Simulation summary

| formula | space group | case | theory | result |
|---|---|---|---|---|
| rhombohedral BFSe | #160 | T/K = 300 | r²SCAN+rVV10 | κ_lat (a axis) 24 W/mK; κ_lat (b axis) 24 W/mK |
| Tb2Cu(SO4)2(OH)4 | P21/c | at 300 K | DFT-r2SCAN | κ_lat (b axis) 2.5 W/mK; κL along c 2.7 W/mK |